DFT results

Calculations on Sn2GeGa5 (space group P3m1) (on the lattice of Sn2GeSi5) with optB88-vdW yield a density of states within about 0.2 eV of the Fermi level of 0.495 states/eV per atom.
With AM05, we obtain for orthorhombic Ag3Cu3Sn2 (space group Pmm2) (at 10 GPa) a density of states within about 0.2 eV of the Fermi level of 0.254 states/eV per atom.